DFT results

tetragonal strontium titanium oxide, Rh substituting for Ti, charge 0, spin 1/2, about C1 symmetry, nucleus: Sr with 12 O at 2.64 to 2.88 Å, 3.36 Å from the atom with the most spin
functional: PBEsol on HSE06 geometries
remark: some of the distortion may be the host's own
⁸⁷Sr quadrupolar coupling constant CQ: -5.63 MHz
N↑ − N↓ in the atom's Voronoi cell: 0.001 electrons

m-hafnium dioxide, pair made of Sr substituting for Hf and an interstitial Cu atom, charge 0, spin 1/2, about C1 symmetry, nucleus: Sr with 7 O at 2.27 to 2.48 Å, part of the defect, 3.04 Å from the atom with the most spin
functional: r2SCAN on HSE06 geometries
⁸⁷Sr quadrupolar coupling constant CQ: 50.1 MHz
N↑ − N↓ in the atom's Voronoi cell: -0.001 electrons